Compound  System  Theory  Remark  Lasting energy change (of the relaxed slab and whatever left it, at rest, over the untouched slab and the free projectile) [eV]
α-quartz SiO2(0001) with 9.7 geminal silanols per nm² and an OH-for-F exchange density of 6.3 nm⁻²  one impact of a neutral 25 eV Ar atom, incidence along the surface normal, lateral distance 0.42 Å to an F at the top and 1.70 Å to a H 0.1 Å below the top, slab temperature 0 K  PBEsol on r2SCAN geometries  not checked against measurements; one trajectory, not a mean  3.64